{"compound": "monoclinic YGaAl4N6", "space_group": "Cm", "system": "(100) plane strained biaxially by +4.5%, remaining dimensions unchanged", "method": "GLLB-SC", "mean electron mass [electron masses]": 0.26}
{"compound": "YSc2InN4", "space_group": "I4/mmm", "system": "-2.4% uniaxial strain along [110]", "method": "GGA-PBEsol", "mean electron mass [electron masses]": 0.30}